According to r²SCAN+rVV10, SO2Cl2 adsorbed on α-cristobalite SiO2(101) with 4.9 single silanols per nm² (coverage 0.61 per nm², intact) has a surface deformation energy of 0.10 eV, an adsorbate preparation energy of 0.02 eV, an adsorbate-slab interaction energy, excluding deformation energies of -0.60 eV, a non-local van der Waals contribution to the adsorption energy of -0.25 eV, a change in vibrational zero-point energy (ZPE) due to adsorption of 0.02 eV and a harmonic wavenumber of the highest-frequency adsorbate mode of 1420 cm^-1.